Computed values

* hexagonal Nb4InAlC2 (space group P-6m2), on the lattice of V4InAlC2: SOGGA theoretical band gap 0.00 eV
* tetragonal Ba2Au4Zn3Ga (space group P-4m2): hybrid DFT (HSE06) theoretical band gap 0.00 eV
* C17H22B10 (space group P-1), at 6 GPa: r²SCAN+D4 theoretical band gap 1.72 eV
* chalcopyrite CuAlTe2, +1.5% biaxial strain in the (001) plane: hybrid DFT (HSE06) theoretical band gap 2.11 eV [observed: unstrained CuAlTe2 (chalcopyrite, I-42d): band gap 2.06 eV (300 K)]